Computed values

Compound, Space group, Case, Functional, Result
HfTiO4, Pmmm, +4.5% shear strain between [001] and [100], r2SCAN, energy relative to the unstrained cell 7.950 meV/atom; shear stress 4.931 GPa
Br4NaSb, -, sheet, AM05, electron affinity 4.6 eV
ordered In0.5Ga0.5Te, "Pm, No. 6", -, PET-MAD-S 1.6+D3(BJ) (machine-learned potential), volume 33 Å³/atom
CoFeMnPd, "P4mm, No. 99", -, MACE-MPA-0 (machine-learned potential), bulk modulus 134 GPa